PBEsol run on tetragonal Ta3CaPb2O9 (P4/mmm, tetragonal), +0.5% biaxial strain in the (001) plane finished: density of states N(E) averaged over approximately EF ± 0.4 eV = 0.353 states/eV per atom, E(ε) − E(0) = 0.764 meV per atom, average of the two in-plane principal stresses (tension taken as positive) = 2.158 GPa
PBE run on monoclinic Si4GeC2Sn (Cm, monoclinic) finished: density of states N(E) averaged over approximately EF ± 0.4 eV = 0.226 states/eV per atom, configurational energy relative to the ordered Pm structure containing 71% unlike pairs = 101.3 meV per atom
LDA run on C14 ScFe2 (P63/mmc), no spin finished: density of states N(E) averaged over approximately EF ± 0.4 eV = 1.510 states/eV per atom
PBE+D3(BJ) run on hexagonal SnMoW2S8 (P-6m2, hexagonal) finished: density of states N(E) averaged over approximately EF ± 0.4 eV = 0.079 states/eV per atom
PBE run on monoclinic V3Ti3C2N4 (C2/m, monoclinic), +2.4% biaxial strain in the (001) plane finished: density of states N(E) averaged over approximately EF ± 0.4 eV = 0.524 states/eV per atom, E(ε) − E(0) = 17.59 meV per atom, average of the two in-plane principal stresses (tension taken as positive) = 12.10 GPa
PBEsol run on HfNbN2 (P4/mmm), on the lattice of HfZrN2 finished: density of states N(E) averaged over approximately EF ± 0.4 eV = 0.424 states/eV per atom
PBE run on orthorhombic MoWN2 (Pnnm, orthorhombic) (remark: doubtful: the cells may differ in a second way, such as a distortion that only some of them made, so their differences needn't come from the stated change) finished: density of states N(E) averaged over approximately EF ± 0.4 eV = 0.441 states/eV per atom
PBEsol run on Ba3TaTi2O9 (Cmmm), +1% uniaxial strain along [001], other dimensions held finished: density of states N(E) averaged over approximately EF ± 0.4 eV = 0.192 states/eV per atom, E(ε) − E(0) = 1.324 meV per atom, uniaxial stress (tension positive) = 3.220 GPa
LDA run on orthorhombic NbIr2RuO8 (Cmmm, orthorhombic) finished: density of states N(E) averaged over approximately EF ± 0.4 eV = 0.402 states/eV per atom
PBEsol run on rhombohedral HgAu3MnBe3 (R3, rhombohedral) finished: density of states N(E) averaged over approximately EF ± 0.4 eV = 0.328 states/eV per atom, maximum site-projected spin moment = 3.700 μ_B
PBE run on W2TiVO8 (Immm), +1.2% biaxial strain in the (001) plane (remark: not the ground state; doubtful) finished: density of states N(E) averaged over approximately EF ± 0.4 eV = 0.388 states/eV per atom, maximum site-projected spin moment = 1.381 μ_B, E(ε) − E(0) = 5.476 meV per atom
PBEsol run on orthorhombic Co6Rh (Cmcm, orthorhombic) finished: density of states N(E) averaged over approximately EF ± 0.4 eV = 1.205 states/eV per atom, electron spin polarization in an energy window around EF = -52.94 %, maximum site-projected spin moment = 1.762 μ_B